Simulation summary

C4H8N10O8 (P-1) (-1.6% biaxial strain in the (010) plane) was studied in HSE06+D3(BJ) (remark: doubtful), where its hole conductivity effective mass (directional harmonic mean) equals 5.232 m0. Within GLLB-SC, AlSiO3 (P-31m) (+1% biaxial strain in the (0001) plane) is found to have a hole conductivity effective mass (directional harmonic mean) of 0.931 m0.